Simulation summary

LaOs2Si2 (100) (I4/mmm), film thickness 4.2 Å by WC (remark: doubtful: it includes the strain energy of another functional's geometry) -> surface energy 2.32 J/m²